- α-Al2O3 (space group #167), Mo_Al defect, charge -1, spin 1, about C3 symmetry, nucleus: Mo with 6 O at 2.10 to 2.12 Å, part of the defect and with the most spin: r²SCAN on HSE06 geometries (remark: not checked against measurements) ⁹⁵Mo quadrupolar coupling constant C_Q 6.78 MHz